{"formula": "TiVO4", "sg": "I-4m2", "case": "+1.5% biaxial strain in the (110) plane", "xc": "DFT (PBEsol)", "calculated VBM–CBM gap [eV]": 0.00}